Computed values

Q: What does HISS give for a regular As-As bond with added H and OH near the interface of Al2O3 on As-terminated In0.5Ga0.5As(001) (top interface Al₂O₃/In₀.₅Ga₀.₅As(001) with As termination, no. 1, 1.2 Å on the In₀.₅Ga₀.₅As side) (remark: one site in one model; one charge is only metastable; a lower structure may be missing; includes a wider rearrangement of the stack; the same calculation in HSE06 missed its lab check)?
A: The 0/-1 trap level above the In₀.₅Ga₀.₅As valence band edge is 2.49 eV and the 0/-2 trap level above the In₀.₅Ga₀.₅As valence band edge is 1.43 eV.